Calculated properties

AsTe (P63/mmc) (starting prototype: NiAs) was studied in r²SCAN, where its density of states within about 0.2 eV of the Fermi level equals 0.551 states/eV per atom and its mean Fermi velocity equals 9.110 10⁵ m/s.